DFT (PBEsol) run on beta-AuSe [C2/m], (010) surface, 5.6 Å film finished: electronic density of states near the Fermi level (within about 0.2 eV) = 0.425 states/eV per atom
PBE+SOC run on tungsten rhenium selenide (WReSe4) [Cm, No. 8], two-dimensional structure, 1 layer finished: electronic density of states near the Fermi level (within about 0.2 eV) = 0.389 states/eV per atom
DFT (PBEsol) run on AgPtGa8 [C222] finished: mean interatomic distance between silver and its 8 nearest neighbouring atoms = 2.643 Å
DFT (PBEsol) run on scandium gallium aluminum nitride (Sc2GaAl3N6) [Cm, No. 8] finished: cell volume per atom = 11.8 Å³ per atom